Calculated properties

Compound; Space group; Case; Theory; Remark; Result; experiment
SnCuO₂; P4mm; two-dimensional crystal, 2L; r²SCAN+D3(BJ); -; cleavage energy 0.34 J/m²; -
ordered Al₀.₇₅In₀.₂₅P; P4̄3m; neutral In-on-P antisite (InP), 32-atom supercell, elemental reference states; PBE+D3; doubtful: it includes the strain energy of another functional's geometry; defect formation energy 4.13 eV; -
PbSn4SeTe4; Fmm2; -; LDA; -; "calculated widest gap near the Fermi level 0.249 eV; calculated gap between filled and empty levels 0.249 eV"; -
AuCu₂Sn; Ama2; (100) surface, slab thickness = 8.9 Å; PW91; -; work function 4.56 eV; -
YCl₃; C2/m; two-dimensional crystal, 2L; HSE06@PBE; -; calculated band gap 6.42 eV; -
trigonal Te; P3121; (0001) surface, 5.9 Å film; HSEsol; -; electron affinity 5.27 eV; Te (P3121): electron affinity = 4.6 eV
Sb₂STe₂; R3m; two-dimensional crystal, 1 monolayer; PBE+D3(BJ); -; calculated band gap 0.88 eV; -
TiMo; Cmmm; (010) surface, slab thickness = 9.3 Å; GGA-PBEsol; doubtful: it includes the strain energy of another functional's geometry; surface energy 2.38 J/m²; -